Calculated properties

Task: estimate the py-sc-fermi, on r²SCAN's energies with HSE06's band edges result for NdZnSbO (space group P4/nmm).
Answer: Fermi level at 300 K, above the valence-band top -0.09 eV and log10 of the free holes per cm³ at 300 K 20.8

Task: estimate the HSE result for trigonal YTiSbO6 (space group P312).
Answer: calculated band gap 4.7 eV